| formula | space group | system | method | remark | result |
|---|---|---|---|---|---|
| ordered W0.75Mo0.25 | C2/m | neutral W vacancy defect (site 3 of 3), 32-atom cell, Mo-rich | r2SCAN | doubtful | energy of formation 3.5 eV |
| Fe2HfF8 | I-42m | (110) slab, 3.5 Å film | PBEsol+U | - | net spin moment 0.7 μ_B/atom |
| Ba2PtNi | R3m | (11-20) slab, 6.5 Å film | HSE06 | doubtful | vacuum work function 2.4 eV |
| nickel monosilicide (NiSi) | Pmmn | Zn substituting for Si, 1 in 16 | BLYP | - | DOS within ~0.4 eV of EF 0.234 states/eV per atom |
| Ti2TaAl9 | C2/m | (100) slab, 20.5 Å film | r2SCAN | - | E_surf 1.7 J/m^2 |
| Y3CoTe | P21/m | (110) slab, 3.5 Å film | PBEsol | - | vacuum work function 2.8 eV |
| Ta5Mo3 | C2/m | Ti substituting for Ta (site 3 of 3), 1 in 15 | PBEsol | - | ΔE_sub 0.1 eV |
| ZrNbO4 | C2/m | neutral Zr vacancy defect, 36-atom cell, from the pure elements | r²SCAN+D3(BJ)-ATM+SOC | doubtful: it includes the strain energy of another functional's geometry | energy of formation 3.7 eV |